{"compound": "V2Pt3Zn", "space_group": "P4/mmm", "system": "+0.75% uniaxial strain along [001]", "method": "DFT (r2SCAN)", "electronic density of states near the Fermi level (within about 0.2 eV) [states/eV per atom]": 0.567, "strain-induced change in total energy [meV per atom]": 0.647, "uniaxial stress (+ tensile, − compressive) [GPa]": 1.968}
{"compound": "NiPtGe₂Si₂", "space_group": "No. 166", "system": "uniaxial [0001] strain of +2.4%", "method": "optPBE-vdW", "electronic density of states near the Fermi level (within about 0.2 eV) [states/eV per atom]": 0.350}
{"compound": "CrB-type NbB", "space_group": "No. 63", "method": "optB86b-vdW", "electronic density of states near the Fermi level (within about 0.2 eV) [states/eV per atom]": 0.238, "average Fermi velocity [10⁵ m/s]": 5.948}
{"compound": "Al₅PtCd", "space_group": "No. 123", "method": "hybrid DFT (HSE06)", "remark": "doubtful: the k-mesh, or the interpolation on it, may be too coarse", "electronic density of states near the Fermi level (within about 0.2 eV) [states/eV per atom]": 0.305}
{"compound": "Hf₂N", "space_group": "No. 58", "method": "WC", "electronic density of states near the Fermi level (within about 0.2 eV) [states/eV per atom]": 0.441}
{"compound": "SnIrTe₄", "space_group": "No. 12", "system": "uniaxial [001] strain of +1.5%", "method": "hybrid DFT (HSE06)", "electronic density of states near the Fermi level (within about 0.2 eV) [states/eV per atom]": 0.352, "strain-induced change in total energy [meV per atom]": 1.891, "uniaxial stress (+ tensile, − compressive) [GPa]": 1.475}
{"compound": "PtRu₂", "space_group": "No. 187", "method": "hybrid DFT (HSE06)", "electronic density of states near the Fermi level (within about 0.2 eV) [states/eV per atom]": 0.770}
{"compound": "VGe", "space_group": "No. 198", "system": "in the unit cell of TaGe", "method": "hybrid DFT (HSE06)", "electronic density of states near the Fermi level (within about 0.2 eV) [states/eV per atom]": 0.413}